GGA-PBEsol run on TiK₂Br₆ (space group I4/m) finished: static permittivity = 10.4
GGA-PBEsol run on ScNa₂SbTe₄ (space group P2/m) (remark: doubtful) finished: static permittivity = 27.3
GGA-PBEsol run on ordered Hf₀.₅Zr₀.₅O₂ (space group I4₁/a), -0.5% biaxial strain in the (001) plane finished: static permittivity = 48.0; vs lab value: Hf0.5Zr0.5O2 (alloy, mixed orthorhombic/tetragonal): static permittivity 61 (298 K, 10 nm ALD film, oxygen-deficient (0.1 s ozone dose), 1 kHz, zero bias, small-signal capacitance)
GGA-PBEsol run on BiPbPO₆ (space group P312) (remark: doubtful) finished: static permittivity = 22.9